DFT results

Formula, Space group, Method, Remark, ΔHf [eV per atom]
Ca₂MgPAs, Cmc2₁, r2SCAN meta-GGA, -, -1.26
Cu4CoSnSiS7, P1, MS1, not the ground state; doubtful: it includes the strain energy of another functional's geometry, -0.39